DFT results

According to DD-r2SCAN, the S_Si–Te_Si center in diamond cubic Si [Fd-3m] (most stable geometry for each charge state) has a relaxation volume (charge +1, Fermi level at the valence band top) of 12.3 Å³, a relaxation volume (charge +1, Fermi level at the conduction band bottom) of 9.5 Å³, a slope of the formation energy with tensile biaxial strain in the (001) plane (charge +1, Fermi level at the valence band top) of -96 meV/%, a slope of the formation energy with tensile strain under uniaxial stress along [110] (charge +1, Fermi level at the valence band top, minimum over orientations) of -79 meV/% and a slope of the formation energy with tensile strain under uniaxial stress along [110] (charge +1, Fermi level at the valence band top, maximum over orientations) of -11 meV/%.
At the DFT-HSE06 level, a Se_O center in ferroelectric NbLiO3 [R3c] (each chemical potential set to the energy per atom of the pure element) (remark: not checked against measurements) shows a formation energy with Fermi level in mid gap of 4.53 eV, a most stable charge with Fermi level in mid gap of 2 e, a formation energy with Fermi level at valence band top (charge +4) of -5.58 eV, a formation energy with Fermi level at valence band top (charge +2) of -0.60 eV and a formation energy with Fermi level at valence band top (charge 0) of 5.41 eV.
At the optB88-vdW//rev-vdW-DF2 level, CF3C(O)2CC(CF3)O* → CF3C(O)CC(CF3)O* + O* on Ir(100) (remark: not checked against measurements) shows a reaction energy (each species adsorbed separately) of -0.57 eV.
According to HSE06 ΔSCF on r2SCAN+rVV10 geometries, an O atom (bonded to Ru) of intact adsorbed RuO4 on pristine (001) facet of m-HfO2 (surface coverage 0.95 nm⁻²) (remark: its lab check passed, but had no case like this; the surface is metastable, as it has a lower form; a bond of the surface opens; less sure, as electrons probably drifted into a level that the hole pulls down) has a core-level O 1s binding energy (from the vacuum level of the adsorbate-free surface, calibrated to one measured line) of 538.08 eV and a core-level O 1s binding-energy shift (relative to the substrate's own line) of 2.04 eV.
At the harmonic transition-state theory on optB88-vdW//rev-vdW-DF2 level, the CH3–Br bond-breaking step CH3Br* → CH3* + Br* on Al-terminated D023-ZrAl3(110) (remark: the same calculation in rev-vdW-DF2 missed its lab check on barriers) shows a log10 of the forward rate constant in s⁻¹ (200 °C) of 11.4, a log10 of the forward rate constant in s⁻¹ (300 °C) of 11.8, a log10 of the forward rate constant in s⁻¹ (400 °C) of 12.0, a log10 of the backward rate constant in s⁻¹ (300 °C, per site at unit coverages) of -6.2 and a log10 of the reaction probability per collision from the gas (300 °C) of -0.1.
According to HSE06 on r2SCAN geometries, an In atom (bonded to 5 O; to 6 O without the defect; 2.90 Å from the defect) at interstitial H (charge -1; as a hydroxyl; nearest metals Ga at 2.4 Å, Ga at 2.6 Å, In at 2.7 Å, Ga at 2.9 Å and In at 2.9 Å) in amorphous indium-gallium oxide (1:2 In:Ga) (remark: such values missed their lab check, which had only other elements; a learned potential made the glass; metals trap two of the electrons, and in HSE06 such forms are almost never as stable as charge +1; includes a lasting rearrangement of the glass) has a quadrupole coupling C_Q of ¹¹⁵In of 404 MHz.
At the HISS level, Sb on Si's site near the interface of SiO2 on Si(001) (model 3) (within a-SiO2, 1.2 Å beyond interface 2, first shell of 4 O) (remark: one site in one model; includes a wider rearrangement of the stack; not converged with the cell's size; the same calculation in HSE06 missed its lab check) shows an effective correlation energy U (charge 0) of 0.47 eV.
At the r2SCAN+rVV10 on rev-vdW-DF2 geometries level, an ordered monolayer of the alkyne C14H26 (R-C≡CH → RCC* + ½ H2, R = dodecyl) on bare (111)-oriented nickel surface (Γ = 3.85 molecules nm⁻², 1/cell) (remark: not checked against measurements) shows a reaction energy per molecule (from the uncoated surface and the gas, negative if favourable) of -2.84 eV and a work function of the uncoated surface of 5.00 eV.
According to r2SCAN on HSE06 geometries, the Si_C–Ti_Si center in 4H-SiC (4H polytype, charge +1, spin 1/2, on the quasi-cubic site of C and the quasi-cubic site of Si, about C3v symmetry, nucleus: C with 4 Si at 1.88 to 1.89 Å, 3.31 Å from the atom with the most spin, mean of 3 alike) (remark: in a test radical the isotropic part was over 25% off the all-electron value) has an isotropic ¹³C hyperfine coupling a of 9.66 MHz and an axial ¹³C hyperfine coupling b (A∥ = a + 2b) of 3.08 MHz.
According to LDA on PBEsol geometries, randomly placed Ti atoms on W sites in W [Im-3m] (3.0 per 100 lattice sites) has a density of states at the Fermi level of 0.42 states/(eV atom).
According to LAK with a full core hole on r2SCAN geometries, an O atom (neighbours Zn at 1.89 Å (which has 4 O), In at 2.06 Å (5 O), In at 2.10 Å (5 O)) in a-InGaZnO4 (low density, 4.75 g/cc) (sample 5, generated by quenching, no defect introduced, smeared by 1 eV, energy axis anchored to the peak position measured for ZnO) (remark: such values missed their lab check; a learned potential made the glass) has an onset of the O K-edge absorption (where the cross-section reaches 0.25 Mb) of 531.32 eV, a centroid of the O K-edge absorption (over 528 to 548 eV) of 538.14 eV, a peak energy of the O K-edge absorption (1st of 4 peaks) of 533.3 eV, a peak energy of the O K-edge absorption (2nd of 4 peaks) of 536.2 eV, a peak energy of the O K-edge absorption (3rd of 4 peaks) of 538.5 eV and a peak energy of the O K-edge absorption (4th of 4 peaks) of 542.8 eV.
At the r2SCAN+rVV10 level, the band of the O-H stretch of hydrogen-bonded OH bonded to Si (one mode per cell) at the reacting site after the step O-H* + Ir(EtCp)(cod) → O-Ir(cod)* + EtCpH (cod = 1,5-cyclooctadiene) on (101) surface of α-cristobalite SiO2 with 4.9 Q³ silanols/nm² (simulation cell of 1.6 nm²) (remark: not checked against measurements; the product may have lower forms) shows an infrared intensity (per cell, field normal to the surface) of 27 km/mol.
According to PBE0-D3(BJ)/SMD//B3LYP-D4 with no outer waters, the aqueous half-reaction [VOF2(OH)(H2O)]⁻ + H2O + H⁺ + e⁻ ⇌ [VF2(OH)2(H2O)2]⁻ (remark: the same calculation in ωB97M-V/SMD missed its lab check; the method's mean absolute error on like measurements is 0.38 V) has a standard reduction potential vs SHE of -0.05 V.
At the DFT-HSE06 level, an Ag_i center in 3C-GaP (each chemical potential set to the energy per atom of the pure element) (remark: a lower state may be missing; not checked against measurements) shows a formation energy with Fermi level in mid gap of 2.70 eV, a most stable charge with Fermi level in mid gap of 1 e and a formation energy with Fermi level at valence band top (charge +1) of 1.57 eV.
At the r2SCAN-D4//ωB97X-D3(BJ) level, the product complex of the gas-phase protolysis MoHCp(CO)3 + CH3OH → MoH(CH3O)(CO)3 + CpH (spin multiplicity 1) (remark: not checked against measurements) shows an enthalpy at 298 K relative to the separated reactants of 146.4 kJ/mol.
At the DFT-HSE06 level, a Si_B center in hexagonal BN (at the measured lattice, charge 0, spin 1/2, about C3v symmetry, nucleus: B with 3 N at 1.44 to 1.45 Å, 4.4 Å from the atom with the most spin, mean of 3 alike) (remark: in a test radical the isotropic part was over 25% off the all-electron value) shows an isotropic ¹¹B hyperfine coupling a of 0.15 MHz and an axial ¹¹B hyperfine coupling b (A∥ = a + 2b) of 0.22 MHz.
According to r2SCAN-D4//ωB97X-D3(BJ), the vapor-phase ligand metathesis of Sn(CH3)4 with Zn(C2H5)2 giving Sn(C2H5)(CH3)3 and Zn(C2H5)(CH3) (remark: not checked against measurements) has a reaction enthalpy at 298 K of -7.5 kJ/mol.
At the r2SCAN+rVV10 on rescaled PBEsol geometries level, an atomic S adsorbate on the (0001)-oriented surface of Ru [P6_3/mmc] (unreconstructed, B step (close-packed, triangular microfacet), vicinal (01-19), mean terrace width 10.5 Å, alternating A and B steps, 1 S per 8.1 Å of step, S in a step fcc hollow bonded to 1 terrace Ru and 2 step-edge Ru) (remark: not checked against measurements) shows an energy relative to its best terrace site of -0.07 eV.
At the DFT-HSE06 level, a Ga vacancy near the interface of a HfO2 layer on a GaN(0001) substrate (6.1 Å into the GaN from interface 1 (Ga-face (0001) GaN against HfO2), site bonded to 4 N) (remark: one site in one model; the defect moves or rebonds away from this site) shows a net spin moment (charge state +2) of 1 μB, a shortest distance across the vacancy, N-N (charge state +2) of 1.42 Å and a largest Hirshfeld spin of one atom, on N (charge state +2) of 0.42 μB.
At the B3LYP-D4/C-PCM with 12 explicit outer waters level, [Co(C6H12NO4)(H2O)2]⁺(aq) (octahedral, quartet, ligand bound by 2 alcohol OH, 1 amine N and 1 carboxyl O, protonated at coordinated alcohol O ×2; ligand, in any protonation state: bicinate) shows a mean bond length from Co to the ligand's carboxyl O of 2.080 Å, a mean bond length from Co to the ligand's alcohol OH of 2.167 Å, a mean bond length from Co to the ligand's amine N of 2.185 Å, a mean bond length from Co to water of 2.125 Å, a number of hydrogen bonds donated to the outer waters of 6 and a number of hydrogen bonds accepted from the outer waters of 5.
According to PBE0-D3(BJ)/SMD//B3LYP-D4, HCl-mediated Ga–O bond scission in the Ga2O3 model cluster Ga(OH)2(H2O)-OGa(OH)2(H2O) in water (3 additional explicit water molecules, 1 M preassociated etchant, incoming ligand binds to the metal first) (remark: this method missed its lab check; includes the metal's uptake of water; the metal may hold too few waters; forms with a further bridge, which can be much lower, were left out) has a Gibbs energy of the first transition state relative to the separated reactants (Ga-Cl forms and H transfer, 25 °C) of -21.0 kJ/mol and a Gibbs energy of the product complex relative to the separated reactants (25 °C) of -45.9 kJ/mol.
According to ωB97M-V//ωB97X-D3(BJ), SiHF2N(CH3)2 + HF → SiF3N(CH3)2 + H2 (gas-phase protonolysis) (remark: this method missed its lab check on activation energies) has an activation enthalpy at 298 K (from separated reactants, singlet path) of 100.5 kJ/mol.
At the HSE06 ΔSCF on r2SCAN geometries level, a Ga atom (neighbours O at 1.82, 1.85 and 1.87 Å; H at 1.65 Å; nearest metal Ga at 3.00 Å; 1.65 Å from the defect) at an O vacancy holding two H (charge +2; as one H on metal and a hydroxyl; the missing O was bonded to 1 Ga and 2 Zn; nearest metals Ga at 1.9 Å, Zn at 2.0 Å, Zn at 2.5 Å, Ga at 3.3 Å and Zn at 3.4 Å) in amorphous multicomponent oxide with In, Ga and Zn cations in a mole ratio of 1:1:2 (remark: not checked against measurements; a learned potential made the glass; without the cell's charged background, about 0.2 eV higher per unit of positive charge) shows a core-level Ga 2p binding-energy shift (relative to its element's mean in the defect-free film) of 0.34 eV.
At the DFT-PBEsol level, diffusion of the Zn_Al-Va_Al complex in zinc-blende AlAs (path: the lowest for long-range travel, charge -4) (remark: the pair may not be bound; a rival form or path lies close; not checked against measurements) shows a migration volume (positive if pressure raises the barrier) of 0.6 Å³, a slope of the migration barrier with tensile biaxial strain in the (001) plane (minimum over orientations) of -36 meV/%, a slope of the migration barrier with tensile biaxial strain in the (001) plane (maximum over orientations) of 63 meV/%, a slope of the migration barrier with tensile strain under uniaxial stress along [110] (minimum over orientations) of -21 meV/% and a slope of the migration barrier with tensile strain under uniaxial stress along [110] (maximum over orientations) of 41 meV/%.